Simulation summary

ZnCd2S2Te in Imm2 / DFT (PBEsol) / mean electron mass 0.09 electron masses
GaIn5Sb6 in P3m1 / HSE06 hybrid DFT / calculated band gap 0.00 eV